First-principles data

Ir(111), with a quarter layer of O in fcc hollows (2×2), surface Ir atom (bonded to O and 9 Ir, and to O of the adsorbate; 1.1 Å below the adsorbate-free surface's top heavy atom; one of 2 alike) beside adsorbed atomic O, coverage 0.98 per nm²
functional: r2SCAN ΔSCF on r2SCAN+rVV10 geometries
core-level Ir 4f7/2 binding energy (from the Fermi level, calibrated to one measured line): 61.02 eV
core-level Ir 4f7/2 binding-energy shift (relative to the substrate's own line): 0.21 eV
initial-state part of the Ir 4f7/2 shift (relative to the substrate's own line): 0.16 eV
final-state (screening) part of the Ir 4f7/2 shift (relative to the substrate's own line): 0.05 eV